DFT results

crystal	space group	case	functional	work function [eV]
nickel monosilicide (NiSi)	-	slab cut parallel to the (001) plane, about 8 Å thick, with titanium in place of the outermost nickel	PBEsol	4.4
(110)-oriented GaGePt surface	F-43m, #216	thickness t = 8.4 Å	HSE06	4.8